trigonal Pd2Ag3Au (space group P-3m1, trigonal) by r²SCAN → field gradient Vzz (Ag) 2.45 ×10²¹ V/m², field gradient's asymmetry (Ag) 0.34
LaMg2Cu (space group Cmcm) by r²SCAN → interband ε2 (0.5 eV) 49, interband ε2 (0.75 eV) 52, interband ε2 (1 eV) 34, interband ε2 (1.25 eV) 30, interband ε2 (1.5 eV) 36, interband ε2 (2 eV) 22
rhombohedral Ba2PdPt3 (space group R-3m, rhombohedral) by r²SCAN → interband ε2 (0.5 eV) 22, interband ε2 (0.75 eV) 22, interband ε2 (1 eV) 22, interband ε2 (1.25 eV) 19, interband ε2 (1.5 eV) 24, interband ε2 (2 eV) 25
La2CuIn7 (space group P4mm) by r²SCAN → states at the Fermi level per eV per atom of its element (La 5d) 0.47, states at the Fermi level per eV per atom of its element (La 4f) 0.14, states at the Fermi level per eV per atom of its element (Cu 3d) 0.068, states at the Fermi level per eV per atom of its element (In 5s) 0.061, states at the Fermi level per eV per atom of its element (In 5p) 0.17
rhombohedral K3TeO3F3 (space group R3, rhombohedral) by r²SCAN → distance to the next valence band 0.13 eV
monoclinic CrNpF6 (space group C2/m, monoclinic) by r2SCAN+U → largest spin moment within a sphere 3.44 μB
rhombohedral Sc2AlCrO6 (space group R3, rhombohedral) by r2SCAN+U shifted to the HSE06 gap → refractive index at long wavelengths 2.00, electronic permittivity 3.99, refractive index at 589 nm 2.03, birefringence at long wavelengths 0.050, birefringence at 589 nm 0.053, Abbe number 41
rhombohedral SrPuCl6 (space group R-3, rhombohedral) by r2SCAN+rVV10 → energy above hull 42 meV/atom, cohesive energy 4.09 eV/atom, density 3.79 g/cm³, formation energy with spin-orbit coupling -2.420 eV/atom